Within ωB97M-V/C-PCM//B3LYP-D4, the aqueous cleavage of the Ga-N bond of GaF2(H2O)-NHGa(OH)2(H2O) (a cluster model of GaN) by acid hydrolysis with H3O⁺ (3 further explicit waters, etchant at 1 mol/L, hydrolysis) (remark: this method missed its lab check; the change with temperature is unreliable; the metal has fewer neighbors than in many solids, so may react far more easily than its film; the metal may hold too few waters; ωB97M-V's barriers on metals are below measured ones; forms with a further bridge, which can be much lower, were left out) is found to have a log10 of the per-bond transition state theory rate in s⁻¹ at 80 °C in 1 M etchant of 0.1 and a log10 of the per-bond transition state theory rate in s⁻¹ at 160 °C in 1 M etchant of 2.3.

Co on the B site in c-BN (spin state with total moment 2 μB for defect charge 0 and 3 μB for defect charge -1) was studied in r²SCAN (remark: such energies were too low in their lab check), where its vertical photoluminescence energy for electron capture at charge 0 equals 2.56 eV, its optical ionization energy (vertical) for electron detrapping from charge -1 equals 3.50 eV, its vertical emission energy for radiative hole capture at charge state -1 equals 1.49 eV and its optical ionization energy (vertical) for hole detrapping from charge 0 equals 2.44 eV.

Within PBEsol on r2SCAN geometries, one impact of a neutral 50 eV Xe atom on fluorinated (-111)-oriented surface of monoclinic-phase HfO2 with fluorine at 18.3 atoms per square nanometre (perpendicular incidence, path 1.14 Å from F lying 1.0 Å above the top and 1.30 Å from Hf lying 0.5 Å below the top, slab temperature 0 K) (remark: not checked against measurements; one trajectory, not a mean) is found to have an E(relaxed slab) + E(departed species at rest) − E(initial slab) − E(free projectile) of 3.27 eV.

Within r2SCAN+rVV10, a near-interface V_O–H complex for a-Al2O3 on SnO(001) (1.1 angstroms inside the Al2O3 (amorphous) from interface 1) (remark: one site in one model; not checked against measurements) is found to have a hydrogen binding energy (positive when bound, relative to the free atom) for a charge-conserving reaction at q = 0 of 2.31 eV.

Within PBEsol, Be/Si co-doped rocksalt AlN with 4.17% Be and 4.17% Si on the cation sites (fully relaxed, single Al44Be2Si2N48 SQS) (remark: the same calculation in r2SCAN+rVV10 missed its lab check) is found to have an energy relative to the wurtzite-type (B4) structure of 255.3 meV per formula unit.

The reaction HCl(g) → HCl(surface, split or whole) on Ge(110), with one H on each top Ge atom, after adsorbing 4.4 HCl per nm² (1.36 nm² cell) was studied in rev-vdW-DF2//r2SCAN+rVV10 (remark: r2SCAN+rVV10 missed its lab check on metals; a rebuilt layer, which a real surface needn't reach), where its average ΔE of reaction over the coverage range from zero to the present coverage equals -0.23 eV and its average reaction energy from 2.9 per nm² to this coverage equals -0.20 eV.

An O atom (bonded to 4 In at 2.12 to 2.37 Å) in amorphous oxide of In and Ga in the atomic ratio 1:1 (pristine structure from quench run 8) was studied in HSE06 on r2SCAN geometries (remark: such values missed their lab check; a learned potential made the glass), where its ¹⁷O C_Q equals 2.74 MHz.

Within r²SCAN, P hopping between interstitial positions in hexagonal Ti (P6_3/mmc) (highest TS for 3D diffusion, P coordination: 6 Ti, off-lattice host Ti) is found to have a q_Bader(P) of -1.95 e and a V_Bader(P) of 21.7 Å³.

Within LAK on r2SCAN geometries, an O atom (bonded to 2 In and 1 Ga; 3.94 Å from the defect) at interstitial H (charge -1; as a hydroxyl; nearest metals Ga at 2.4 Å, Ga at 2.6 Å, In at 2.7 Å, Ga at 2.9 Å and In at 2.9 Å) in amorphous oxide of In and Ga in the atomic ratio 1:2 (remark: such values missed their lab check; a learned potential made the glass; metals trap two of the electrons, and in HSE06 such forms are almost never as stable as charge +1; includes a lasting rearrangement of the glass) is found to have a ¹⁷O C_Q of 4.91 MHz.

a V_Si–H complex near the interface of HfO2 on Si(001) (d = 3.1 Å into Si, interface 1: upper Si(001)/HfO2) was studied in r²SCAN (remark: one site in one model; includes a wider rearrangement of the stack; its rebonding leaves an atom further out short of a bond; the passivant doesn't stay bonded at the defect; the defect moves or rebonds away from this site; its depth differs with its charge; not checked against measurements), where its ΔE_pass (molecular H2 reference, EF at Si midgap, negative if exothermic) equals -0.42 eV.

An O atom (bonded to 2 In and 1 Zn; 2.96 Å from the defect) at an O vacancy holding one H (charge -1; as H on metal; the missing O was bonded to 2 In and 2 Zn; nearest metals In at 1.6 Å, In at 2.0 Å, Zn at 2.1 Å, Zn at 3.2 Å and Zn at 3.5 Å) in amorphous In-Ga-Zn oxide (In:Ga:Zn = 5:1:3) was studied in r²SCAN (remark: such values missed their lab check; a learned potential made the glass; metals trap two of the electrons, and in HSE06 such forms are almost never as stable as charge +1; the sign means little, as η is near 1), where its ¹⁷O C_Q equals -3.09 MHz and its electric-field-gradient (EFG) asymmetry η equals 0.94.

Within PBEsol on rescaled r2SCAN geometries, one argon atom introduced into the amorphous TiSi structure (individual cell, highest-lying saddle on the easiest path for long-range transport, Ti at 2.28, 2.30, 2.79 Å, zero-point vibrational energy omitted) (remark: not checked against measurements; for H in metallic glasses such barriers are mostly above the measured ones; a learned potential made the glass) is found to have a permeation activation energy per atom relative to Ar gas of 6.99 eV.

The complex formed by an O interstitial and Zr on the La site in A-La2O3 (charge +2, spin 1/2, about C1 symmetry, nucleus: O with 4 La at 2.36 to 2.45 Å, 3.78 Å from the atom with the most spin) was studied in r2SCAN on HSE06 geometries, where its ¹⁷O quadrupolar coupling constant CQ equals -0.54 MHz and its local spin population from Voronoi analysis equals 0.028 electrons.

Within B3LYP-D4/C-PCM, TS1 for H3O⁺ acid hydrolysis of the In-As bond in In(OH)2(H2O)-AsH2, an InAs cluster model, in water (4 further explicit waters, etchant at 1 mol/L, hydrolysis; at this point: 3 H transfers) is found to have an In(central)–As(leaving) bond length of 2.590 Å and an imaginary frequency (absolute value) of 1074 cm^-1.

the gas-phase proton-transfer reaction TaBr4I + HI → TaBr3I2 + HBr was studied in CCSD(T)//ωB97X-D3(BJ) (remark: the same calculation in ωB97M-V missed its lab check on activation energies; its basis overbinds saddles with such heavy atoms, so the barrier is probably too low), where its Δ‡H at 298 K (singlet PES, referenced to separated reactants) equals 13.3 kJ mol⁻¹.

A sulfur divacancy in zinc-blende ZnS (charge -2, atom: Zn with 2 S at 2.41 to 2.52 Å and 2 Zn at 2.56 to 2.58 Å, 2.2 Å from the defect) was studied in PBEsol ΔSCF on r2SCAN geometries (remark: such values missed their lab check, which had only other elements), where its Zn 2p BE shift vs. pristine crystal equals -1.04 eV.

an O vacancy with added 2 H near the interface of amorphous HfO2 on amorphous SiO2 (model 2) (1.0 angstroms inside the HfO2 (amorphous) from interface 1) was studied in HISS (remark: one site in one model; a lower structure may be missing; the passivant doesn't stay bonded at the defect; a nearby site is lower; a lower state of another sort isn't counted; not checked against measurements), where its reaction energy of passivation with H2 as the atomic reservoir, EF at midgap of amorphous HfO2 (negative if exothermic) equals -0.72 eV.

Within PBEsol, the bcc W Σ9 (114)[1-10] symmetrical tilt grain boundary containing Cu (boundary loaded with 1.17 solute atoms per nm²) (remark: the same calculation in r2SCAN missed its lab check) is found to have a most negative segregation energy among the sites, from the most stable site in bulk W (negative = attractive) of -1.17 eV.

Within ωB97M-V/SMD//B3LYP-D4, Si-Si cleavage by OH⁻(aq) in SiGe modeled as the SiF3-Si(SiH3)2GeH3 cluster (1 M etchant, 3 more waters treated explicitly, associative channel) (remark: this method missed its lab check; the change with temperature is unreliable) is found to have an activation free energy at 80 °C (largest rise from the reactants or any earlier minimum) of 47.6 kJ mol⁻¹ and a log10 of the per-bond transition state theory rate in s⁻¹ at 80 °C in 1 M etchant of 5.8.

Within HSE06 on r2SCAN geometries, an O atom (bonded to 2 In and 2 Zn at 1.98 to 2.33 Å) in amorphous indium gallium zinc oxide with an atomic ratio of In:Ga:Zn = 1:3:6 (pristine structure from quench run 5) (remark: such values missed their lab check; a learned potential made the glass) is found to have a ¹⁷O C_Q of 4.14 MHz.

gaseous MoCl3(OtBu) (name: (tert-butoxo)trichloromolybdenum) was studied in binary-encounter-Bethe (BEB) theory on G0W0 levels//ωB97X-D3(BJ) (remark: not checked against measurements), where its maximum total electron-impact ionization cross section equals 28.1 Å² and its electron energy at the peak of the ionisation cross section equals 74 eV.

Within HSE06, the complex formed by the Cu interstitial and Sn on the Si site in α-quartz SiO2 (P3_221) (most stable configuration of each charge state) (remark: the supercell may bias an open shell's anisotropy; not checked against measurements) is found to have a gradient of formation energy against tensile biaxial strain, (001) plane, charge +2, p-type limit (EF at VBM) of -73 meV/%, a rate of change of the formation energy with uniaxial-stress tensile strain along [100], q = +2, Fermi energy at the valence band edge, lowest value over orientations of -91 meV/% and an upper limit over orientations of the formation energy vs. tensile strain slope, uniaxial stress along [100], charge +2, Fermi energy at the valence band edge of 9 meV/%.

Ge at the Ru(0001)/β-Si3N4(0001) coincidence interface (substituting for Ru 1.2 Å from the interface plane, one solute atom per 1.58 nm², matched at 25:3 surface cells, rotated by 30°, Si3N4 strained by 2.6% and 2.6%) was studied in r²SCAN (remark: not checked against measurements; an idealized interface, with no sites tried inside the Si3N4), where its segregation energy relative to a substitutional site in bulk Ru (negative = favorable segregation) equals -0.39 eV.

The complex formed by a Mg substitutional and an Al substitutional in cubic diamond (C) (charge 0, spin 1/2, about Cs symmetry, nucleus: Mg with 9 C at 1.82 to 2.09 Å and 1 Al at 2.16 Å, part of the defect, 3.59 Å from the atom with the most spin) was studied in r2SCAN on HSE06 geometries (remark: the isotropic part lacks core polarization), where its ²⁵Mg Fermi contact term a_iso equals 0.81 MHz and its anisotropic ²⁵Mg hyperfine coupling constant b (A∥ = a + 2b) equals -0.75 MHz.